{"formula": "amorphous InGaZnO4 of low density (4.75 g/cm³)", "case": "In atom (with a share of the trapped electrons; neighbours O at 2.11, 2.16, 2.37 and 2.44 Å; nearest metal Zn at 2.63 Å; 4.04 Å from the defect) at an O vacancy holding one H (charge -1; as H on metal; the missing O was bonded to 1 In and 3 Zn; nearest metals Zn at 1.7 Å, In at 2.0 Å, Zn at 2.3 Å, Zn at 3.1 Å and Zn at 3.2 Å)", "xc": "r2SCAN", "remark": "not checked against measurements; a learned potential made the glass; it may ionize in a larger cell; metals trap two of the electrons, and in HSE06 such forms are almost never as stable as charge +1; without the cell's charged background, about 0.2 eV higher per unit of positive charge; with the core hole its sign may differ", "In 1s XPS binding energy shift (initial-state approximation) referenced to the mean of all In sites in the defect-free film [eV]": -0.28, "In 1s binding energy shift without final-state effects, relative to the same atom in the absence of the defect [eV]": -0.54}
{"formula": "monoclinic (P21/c) HfO₂ where La and Ti occupy 12.5% and 6.25% of the cation sites and compensating vacancies occupy 3.12% of the O sites", "case": "zero stress, one Hf₂₆La₄Ti₂O₆₂ special quasirandom structure (SQS)", "xc": "LDA", "remark": "not checked against measurements", "shortest lattice parameter of the pseudocubic cell [angstrom]": 5.094, "pseudocubic lattice parameter bpc, with apc ≤ bpc ≤ cpc [angstrom]": 5.171, "longest pseudocubic axis [angstrom]": 5.255}
{"formula": "free pair of neutral aluminum and bromine atoms", "case": "energies in the center-of-mass system, classical scattering by the repulsive branch of the lowest state identified", "xc": "scalar-relativistic LDA", "remark": "not checked against measurements", "elastic momentum-transfer cross section Qm at 100 eV [Å²]": 3.46, "elastic momentum-transfer cross section Qm at 300 eV [Å²]": 1.95, "elastic momentum-transfer cross section Qm at 1000 eV [Å²]": 0.971, "elastic momentum-transfer cross section Qm at 3000 eV [Å²]": 0.445}
{"formula": "wurtzite AlN:Zn (18.8% of cation sites) with compensating N vacancies (6.25% of N sites)", "case": "zero stress, one Al₃₉Zn₉N₄₅ special quasirandom structure (SQS)", "xc": "r²SCAN+rVV10", "mean Z*⊥(Al), perpendicular to c [e]": 2.51, "average cc component of the Born effective charge tensor of Al [e]": 2.62, "mean Z*⊥(Zn), perpendicular to c [e]": 1.59, "average cc component of the Born effective charge tensor of Zn [e]": 1.88, "mean Z*⊥(N), perpendicular to c [e]": -2.50, "average cc component of the Born effective charge tensor of N [e]": -2.65}